First-principles data

## rhombohedral Sc₂PBi in R3̄m, neutral Oᵢ center, 28-atom cell
r2SCAN results
mean density of states in a window of roughly ±0.4 eV centred on E_F: 0.397 states/eV per atom

## tetragonal sodium thioantimonate (001) in P4̄2₁c, 10.8 Å film
TM results
valence band maximum below the vacuum level: 6.2 eV

## trigonal In₂Ga₄P₅As in P3m1, Si_{Ga} center (site 2 of 4), 1 in 16
optB88-vdW results
remark: doubtful: it includes the strain energy of another functional's geometry
ΔE_sub: 1.3 eV

## orthorhombic Bi₂GeO₅ in Cmc2₁
SCAN results
remark: doubtful: it includes the strain energy of another functional's geometry
formation energy: -1.5 eV per atom

## monoclinic Sn₃O₄ (tritin tetroxide) in P2₁/c
r2SCAN+rVV10 results
unit-cell parameter a: 8.143 Å
b-axis lattice constant: 4.843 Å
unit-cell parameter c: 5.751 Å

## LiSr3Ru2O9 in P-3, Ba substituting for Sr (site 1 of 2), 1 in 9
r2SCAN results
unit-cell parameter a: 5.541 Å
unit-cell parameter c: 6.782 Å
per-atom volume change ΔV/V_0: 0.967 %

## TiIrGe in Pnma, (001) surface, 14.7 Å film
PBEsol results
electron work function: 4.2 eV

## tetragonal Y₂MnAsO₈ (100) in I4̄m2, 3.5 Å film
HISS results
calculated VBM–CBM gap: 4.0 eV

## orthorhombic Hg₃STe₂ (100) in Imm2, 11.2 Å film
r2SCAN results
valence band maximum below the vacuum level: 5.3 eV

## monoclinic CoNi₂Se₄ (001) in C2/m, 10.6 Å film
PBEsol results
surface energy γ: 1.1 J/m²

## orthorhombic ordered Mg₀.₈₇₅Zn₀.₁₂₅O in Pmmm
LAK results
calculated maximum gap around the Fermi energy: 4.974 eV
calculated energy separation between the highest filled and lowest empty states: 4.974 eV

## YNbO4 in P2/c, (010) surface, 5.4 Å film
EV93 results
EA: 2.4 eV

## tetragonal Ru₂CoAl₃ (101) in P4/mmm, 13.9 Å film
HISS results
remark: doubtful: the cells may be in different spin or electronic states, so their differences needn't come from the stated change
mean density of states in a window of roughly ±0.2 eV centred on E_F: 0.333 states/eV per atom

## CsRbCa2Bi2 in P4mm, neutral Ca vacancy, 24-atom cell
PBEsol results
remark: doubtful: the moment doesn't fit the electron count, so bands are partly filled on this k-mesh
total magnetization of the cell: 1.508 μB
largest on-site spin moment: 0.194 μB

## orthorhombic Ti₃Nb₃C₂ in Pmm2
MS0 results
mean density of states in a window of roughly ±0.4 eV centred on E_F: 0.680 states/eV per atom

## rhombohedral UNi₄Pt in R3m
PBEsol results
remark: doubtful
mean density of states in a window of roughly ±0.4 eV centred on E_F: 1.185 states/eV per atom

## Ba5Nb4O15 in P-3m1, Sc substituting for Nb (3-fold site), 1 in 4
r2SCAN results
total magnetization of the cell: 2 μB
largest on-site spin moment: 0.632 μB

## tetragonal Rb₂NaZrOF₅ in I4mm, neutral Na_{Rb} center, 30-atom cell, from the pure elements
MS1 results
formation energy E_f: 0.6 eV

## rhombohedral CsCa₂O₆I in R3
PBEsol results
static dielectric constant κ: 10

## tetragonal YRh₂B₂C (100) in I4/mmm, 5.6 Å film
rev-vdW-DF2 results
remark: doubtful: it includes the strain energy of another functional's geometry
surface energy γ: 2.2 J/m²

## Ni6Zn2Ge in P-62m, (10-10) surface, 5.9 Å film
HSE06 results
electron work function: 4.7 eV

## tetragonal Ca₂Pd₃AuGa₄ in P4̄m2, neutral V_{Pd} center (4-fold site), 30-atom cell
MS-B86bl results
mean density of states in a window of roughly ±0.4 eV centred on E_F: 0.473 states/eV per atom

## RuNiCuAl2 in I4mm, (100) surface, 7.4 Å film
HSE06 results
remark: doubtful: it includes the strain energy of another functional's geometry
surface energy γ: 2.4 J/m²

## rhombohedral Ba₃UAgS₆ in R3̄c, Ta_{U} center, 1 in 4
r2SCAN results
total magnetization of the cell: 3 μB
largest on-site spin moment: 1.163 μB